First-principles data

Compound  Case  Functional  Remark  Stable charge across the gap of Al0.25Ga0.75N [e]
a Si dangling bond (backed by three N) with added Cl near the interface of Si3N4 on the polar faces of Al0.25Ga0.75N  5.1 Å into the amorphous Si3N4 from interface 2, the N face, (000-1), of Al0.25Ga0.75N against Si3N4  r2SCAN  one site in one model; shallow levels aren't counted; a lower structure may be missing  0.00
Ga dangling bond with N_3 back-bonding and an added Cl, near the SiO$_{2}$/Al$_{0.25}$Ga$_{0.75}$N interface on the polar faces  0.6 Å into the Al0.25Ga0.75N from interface 1, the metal face, (0001), of Al0.25Ga0.75N against SiO2  TASK  one site in one model; shallow levels aren't counted; a lower structure may be missing; the passivant doesn't stay bonded at the defect; the defect moves or rebonds away from this site  0.00